Q: What does HSE06 give for Lu substituting for V in VPd3 [Pm-3m] (1 in 8) (remark: doubtful: it includes the strain energy of another functional's geometry)?
A: The substitution energy is -3.10 eV.

Q: What does PET-OMat-S (machine-learned potential) give for Ga6PSb5 [C2]?
A: The formation energy is -0.17 eV/atom.

Task: estimate the PBE0 result for the neutral V_Ba defect (12-fold site) in Al2 Ba3 Sn3 [#11] (32 atoms/cell).
Answer: computed gap between filled and empty levels 0.000 eV, net spin moment of the cell 0.000 μB and largest spin moment on one atom 0.033 μB

Q: What does PBEsol give for the neutral V_Al defect (site 1 of 5) in Al5 Co2 Pt1 Ru2 [#99] (supercell size: 40 atoms, reference: pure elements)?
A: The formation energy is 2.65 eV.

Task: estimate the PBEsol result for Co1 Ge2 Ni1 Ti2 [#26].
Answer: volume 13.4 Å³/atom

Task: estimate the PET-MAD-S 1.6 (machine-learned potential) result for Mo1 Pt12 W2 [#87].
Answer: elastic Debye temperature 311.3 K

Q: What does rVV10 give for Nb2 S5 Se3 W2 [#8]?
A: The density of states within about 0.4 eV of the Fermi level is 0.412 states/eV per atom.

Q: What does PBEsol give for a (10-10) slab of Au1 Nb1 Se2 [#194] (film thickness 8.9 Å)?
A: The work function is 4.37 eV.

Task: estimate the r²SCAN+D3(BJ) result for the neutral S_i defect in S3 Sn1 Te1 V1 [#156] (24 atoms/cell).
Answer: density of states within about 0.4 eV of the Fermi level 0.303 states/eV per atom, spin polarisation near the Fermi level 47.82 %, net spin moment of the cell 7.634 μB and largest spin moment on one atom 1.925 μB

Task: estimate the HSE06 result for the (010) surface of SrPd2Al [Pmmn] (10.3 Å film).
Answer: work function 3.67 eV

Task: estimate the DD-r²SCANH result for the neutral V_O defect (site 1 of 2) in Na5 O6 Pu1 [#12] (36 atoms/cell) (remark: doubtful).
Answer: computed widest gap near the Fermi level 3.190 eV

Task: estimate the r2SCAN result for In substituting for Li in ferroelectric LiNbO3 [R3c] (1 in 8).
Answer: lattice constant a 5.202 Å, lattice constant c 13.94 Å, mean distance from the doped site to its 6 nearest neighbours 2.185 Å and change in volume per atom 2.930 %

Q: What does HSE06 give for a (101) slab of La1 O4 Ta1 [#88] (film thickness 9.7 Å)?
A: The computed smallest direct gap is 5.287 eV.

Q: What does HISS give for Sn substituting for In in ZnIn2 [Fm-3m] (1 in 16) (remark: doubtful)?
A: The density of states within about 0.4 eV of the Fermi level is 0.263 states/eV per atom.

Task: estimate the r2SCAN result for a (010) slab of ordered CaGa1.5Al0.5 [#8] (film thickness 9.0 Å).
Answer: density of states within about 0.2 eV of the Fermi level 0.498 states/eV per atom

Task: estimate the PET-OMat-S (machine-learned potential) result for a (110) slab of Al1 Cu1 Ni2 [#47] (film thickness 8.2 Å).
Answer: surface energy 1.71 J/m2